Compound, Case, Functional, Remark, Result
perovskite SrHfO3 with 1 Mg and 1 W both substituting for Hf per 8 formula units, "lowest-energy configuration found, zero stress, SG P-1, pseudocubic a ≤ b ≤ c, single-domain, 0 K, strain held fixed", DFT-LDA, the same calculation in r2SCAN+rVV10 missed its lab check, directionally averaged static relative permittivity εr 33.2; static dielectric constant ε0 in the a direction 36.4; static dielectric tensor component εbb 34.3; static permittivity parallel to the c axis 28.9
m-Hf0.5Zr0.5O2 (space group P21/c) with substitutional Y at 6.25% of cation sites and H at 3.12% of anion sites, "zero external stress, random alloy modelled by one Hf15Zr15Y2O62H2 SQS", r²SCAN+rVV10, -, "direction-averaged clamped-strain static permittivity 18.0; smallest principal static relative permittivity, strain-clamped 15.0; middle principal static relative permittivity at fixed strain 18.9; largest eigenvalue of the static dielectric tensor at fixed strain 20.1"
perovskite SrZrO3 with 1 N and 1 F both substituting for O per 8 formula units, "0 K clamped monodomain response, lowest-energy atomic arrangement found, zero-stress geometry in P1, axes apc ≤ bpc ≤ cpc", r²SCAN+rVV10 with PBEsol's Born charges and ε∞, "this method missed its lab check; the cell is polar, so this may be a frozen ferroelectric's response", directionally averaged static relative permittivity εr 32.4; static dielectric constant ε0 in the a direction 32.9; static dielectric tensor component εbb 31.5; static permittivity parallel to the c axis 32.9
perovskite BaZrO3 supercell of 8 formula units with 2 Ba replaced by Nd and another 1 Ba removed, "most stable configuration found, relaxed to zero stress, Pmm2, apc ≤ bpc ≤ cpc, single-domain at 0 K, fixed strain", DFT-LDA, "the same calculation in r2SCAN+rVV10 missed its lab check; the cell is polar, so this may be a frozen ferroelectric's response", directionally averaged static relative permittivity εr 34.4; static dielectric constant ε0 in the a direction 31.1; static dielectric tensor component εbb 31.6; static permittivity parallel to the c axis 40.5
"silicon and tin co-doped tetragonal-phase ZrO2 (P42/nmc), at 3.12% and 3.12% of cation sites, respectively", "zero external stress, random alloy modelled by one Zr30SiSnO64 SQS", DFT (PBEsol), the same calculation in r2SCAN+rVV10 missed its lab check, "direction-averaged clamped-strain static permittivity 46.6; smallest principal static relative permittivity, strain-clamped 21.0; middle principal static relative permittivity at fixed strain 58.4; largest eigenvalue of the static dielectric tensor at fixed strain 60.6"
polar o-ZrO2 co-doped on the cation sublattice with Ca (3.12%) and W (3.12%), "zero external stress, random alloy modelled by one Zr30CaWO64 SQS", hybrid DFT (HSE06), -, "direction-averaged clamped-strain static permittivity 26.0; static dielectric constant along the long a axis at fixed strain 21.5; strain-clamped static dielectric constant εbb 28.0; εc at fixed strain (static, polar axis) 28.6"
polar orthorhombic (Pca21) ZrO2 with Sc on 12.5% of the cation sites and compensating vacancies on 3.12% of the O sites, "(001) film at 0% biaxial strain, one quasi-random Zr28Sc4O62 cell", DFT (r2SCAN), not checked against measurements, "direction-averaged clamped-strain static permittivity 29.6; clamped out-of-plane dielectric constant of the film (static) 39.7; tr(ε∞)/3 4.92; static dielectric constant along the long a axis at fixed strain 21.6; strain-clamped static dielectric constant εbb 27.6; εc at fixed strain (static, polar axis) 39.7"
P42/nmc-phase Hf0.5Zr0.5O2 whose cation sites are 12.5% Y and whose anion sites are 6.25% F, "zero external stress, random alloy modelled by one Hf14Zr14Y4O60F4 SQS", DFT (r2SCAN), "the same calculation in r2SCAN+rVV10 missed its lab check; the tetragonal cell is distorted, and is tetragonal only on average; the cell is held, and may deform if free; linear only in small fields; functionals disagree widely", "direction-averaged clamped-strain static permittivity 45.0; smallest principal static relative permittivity, strain-clamped 19.5; middle principal static relative permittivity at fixed strain 56.2; largest eigenvalue of the static dielectric tensor at fixed strain 59.3"
tetragonal (P42/nmc) HfO2 with Ca on 3.12% of the cation sites and W on 3.12% of the cation sites, "stress-free, one quasi-random Hf30CaWO64 cell", DFT (PBEsol), "the same calculation in r2SCAN+rVV10 missed its lab check; the tetragonal cell is distorted, and is tetragonal only on average; linear only in small fields", "direction-averaged clamped-strain static permittivity 65.0; smallest principal static relative permittivity, strain-clamped 20.7; middle principal static relative permittivity at fixed strain 46.3; largest eigenvalue of the static dielectric tensor at fixed strain 127.9"
polar orthorhombic Hf0.5Zr0.5O2 (space group Pca2_1) with 6.25% of the cations replaced by Y and 3.12% of the anions replaced by Cl, "zero external stress, random alloy modelled by one Hf15Zr15Y2O62Cl2 SQS", DFT (PBEsol), -, "direction-averaged clamped-strain static permittivity 24.7; static dielectric constant along the long a axis at fixed strain 21.7; strain-clamped static dielectric constant εbb 26.6; εc at fixed strain (static, polar axis) 25.6"
"polar orthorhombic HfO2 (No. 29) with Y on 12.5% of cation sites, filling adjacent cation planes perpendicular to the b axis one after another, and compensating vacancies on 3.12% of O sites", "Hf28Y4O62 supercell, cell shape and volume relaxed to zero stress", DFT (r2SCAN), -, "direction-averaged clamped-strain static permittivity 22.3; static dielectric constant along the long a axis at fixed strain 19.7; strain-clamped static dielectric constant εbb 22.8; εc at fixed strain (static, polar axis) 24.5"
m-ZrO2 (space group P21/c) with substitutional Y at 3.12% of cation sites and Cl at 1.56% of anion sites, "zero external stress, random alloy modelled by one Zr31YO63Cl SQS", DFT (r2SCAN), -, "direction-averaged clamped-strain static permittivity 20.5; smallest principal static relative permittivity, strain-clamped 17.0; middle principal static relative permittivity at fixed strain 21.3; largest eigenvalue of the static dielectric tensor at fixed strain 23.3"
"lanthanum and yttrium co-doped monoclinic Hf0.5Zr0.5O2 (P21/c) on 6.25% and 6.25% of cation sites respectively, with 3.12% of O sites vacant for charge compensation", "zero external stress, random alloy modelled by one Hf14Zr14La2Y2O62 SQS", DFT (PBEsol), -, "direction-averaged clamped-strain static permittivity 20.5; smallest principal static relative permittivity, strain-clamped 17.5; middle principal static relative permittivity at fixed strain 21.3; largest eigenvalue of the static dielectric tensor at fixed strain 22.5"
P21/c Hf0.5Zr0.5O2 with 6.25% of the cations replaced by Mg and 12.5% by Ta, "zero external stress, random alloy modelled by one Hf13Zr13Ta4Mg2O64 SQS", DFT-LDA, -, "direction-averaged clamped-strain static permittivity 19.0; smallest principal static relative permittivity, strain-clamped 15.6; middle principal static relative permittivity at fixed strain 19.7; largest eigenvalue of the static dielectric tensor at fixed strain 21.8"
polar orthorhombic (Pca21) Hf0.5Zr0.5O2 with Al on 3.12% of the cation sites and H on 1.56% of the anion sites, "stress-free, one quasi-random Zr16Hf15AlO63H cell", hybrid DFT (HSE06), -, "direction-averaged clamped-strain static permittivity 22.7; static dielectric constant along the long a axis at fixed strain 19.5; strain-clamped static dielectric constant εbb 24.6; εc at fixed strain (static, polar axis) 24.0"
monoclinic (P21/c) HfO2 with Ba on 6.25% of the cation sites and compensating vacancies on 3.12% of the O sites, "clamped to the polar phase's (001) plane at -2% biaxial strain, in its own lowest orientation, one quasi-random Hf30Ba2O62 cell", DFT (r2SCAN), not checked against measurements; the monoclinic phase is strongly distorted, "direction-averaged clamped-strain static permittivity 24.7; static ε^S33 in the film frame, long axis along the normal and twofold axis in the plane 19.8; tr(ε∞)/3 4.49; smallest principal static relative permittivity, strain-clamped 16.2; middle principal static relative permittivity at fixed strain 20.1; largest eigenvalue of the static dielectric tensor at fixed strain 37.9"
polar orthorhombic (Pca21) Hf0.5Zr0.5O2 with N on 3.12% of the anion sites and compensating vacancies on 1.56% of the O sites, "(111) film at +2% biaxial strain, one quasi-random Hf16Zr16O61N2 cell", DFT (r2SCAN), not checked against measurements, "direction-averaged clamped-strain static permittivity 26.4; clamped out-of-plane dielectric constant of the film (static) 24.3; tr(ε∞)/3 4.93; static dielectric constant along the long a axis at fixed strain 22.0; strain-clamped static dielectric constant εbb 27.8; εc at fixed strain (static, polar axis) 29.3"
"S-for-anion substituted Pca21 HfO2, 3.12% of the anion sites", "Hf32O62S2 supercell, cell shape and volume relaxed to zero stress", r²SCAN+rVV10, -, "direction-averaged clamped-strain static permittivity 21.9; static dielectric constant along the long a axis at fixed strain 19.8; strain-clamped static dielectric constant εbb 23.3; εc at fixed strain (static, polar axis) 22.8"
rocksalt-structured MgO/ZnO superlattice with (111) interfaces, "stress-free R-3m phase, 1/1 cation-plane repeat, pseudocubic a ≤ b ≤ c, monodomain, clamped (constant strain) at 0 K", r²SCAN+rVV10 with PBEsol's Born charges and ε∞, "not checked against measurements; r2SCAN+rVV10 misses the rise in permittivity seen in real (Be,Mg)O films", directionally averaged static relative permittivity εr 14.6; static dielectric constant along the stacking direction 13.2; static dielectric constant ε0 in the a direction 14.6; static dielectric tensor component εbb 14.6; static permittivity parallel to the c axis 14.6
rutile TiO2 with 2 Al for Ti and 1 Mo for Ti in 16 formula units, "lowest arrangement found, stress-free, space group Cm, the ideal rutile cell's axes a ≤ b, single domain at 0 K and fixed strain", DFT (PBEsol), "the same calculation in r2SCAN+rVV10 missed its lab check; functionals disagree on whether it's polar; the cell is polar, so this may be a frozen ferroelectric's response; undoped rutile TiO2 comes out much too soft", directionally averaged static relative permittivity εr 251; static dielectric constant ε0 in the a direction 221; static dielectric tensor component εbb 221; static permittivity parallel to the c axis 313
HfO2 (polar orthorhombic Pca2₁) doped with Ho on 6.25% of the cation sublattice and charge-balanced by vacancies on 1.56% of O sites, "zero external stress, random alloy modelled by one Hf30Ho2O63 SQS", DFT-LDA, -, "direction-averaged clamped-strain static permittivity 21.2; static dielectric constant along the long a axis at fixed strain 18.9; strain-clamped static dielectric constant εbb 22.9; εc at fixed strain (static, polar axis) 21.7"
polar o-Hf0.5Zr0.5O2 co-doped on the cation sublattice with Sr (6.25%) and Nb (12.5%), "zero external stress, random alloy modelled by one Hf13Zr13Nb4Sr2O64 SQS", DFT-LDA, -, "direction-averaged clamped-strain static permittivity 26.8; static dielectric constant along the long a axis at fixed strain 22.2; strain-clamped static dielectric constant εbb 30.4; εc at fixed strain (static, polar axis) 27.7"
perovskite SrZrO3 with 1 Y and 1 Nb both substituting for Zr per 8 formula units, "lowest-energy configuration found, zero stress, SG P-1, pseudocubic a ≤ b ≤ c, single-domain, 0 K, strain held fixed", r²SCAN+rVV10 with PBEsol's Born charges and ε∞, this method missed its lab check, directionally averaged static relative permittivity εr 51.0; static dielectric constant ε0 in the a direction 60.6; static dielectric tensor component εbb 59.5; static permittivity parallel to the c axis 32.8
rock-salt CaO with 4 Zn for Ca in 16 formula units, "one quasi-random cell, stress-free, space group P1, pseudocubic axes a ≤ b ≤ c, single domain at 0 K and fixed strain", r²SCAN+rVV10 with PBEsol's Born charges and ε∞, this method missed its lab check; functionals give different space groups; its force constants are noisier than usual, directionally averaged static relative permittivity εr 28.1; static dielectric constant ε0 in the a direction 30.8; static dielectric tensor component εbb 31.4; static permittivity parallel to the c axis 22.0